Computed values

SiHOC(CH<sub>3</sub>)(CHC(CH<sub>3</sub>)(O)) on the (111) surface of copper
functional: rev-vdW-DF2
nearest surface Cu distance from adsorbate O: 2.09 Å
nearest surface Cu distance from adsorbate Si: 2.31 Å
longest C–C bond in the adsorbed species: 1.50 Å
r<sub>max</sub>(C–O), adsorbate-internal bonds: 1.34 Å
oxygen–silicon bond length in the adsorbate: 1.72 Å
silicon–hydrogen bond length in the adsorbate: 1.50 Å

Si(nPr)(OMe)3 adsorbed on bare Cu2O(111), molecularly adsorbed at 0.81 per nm²
functional: r²SCAN+rVV10
minimum O-Cu distance between adsorbate O and surface Cu: 1.90 Å
minimum Si-O distance between adsorbate Si and surface O: 1.71 Å
largest Si-O bond length change, adsorbed minus free molecule: 0.270 Å
largest Si-C bond length change, adsorbed minus free molecule: 0.023 Å
largest C-O bond length change, adsorbed minus free molecule: 0.013 Å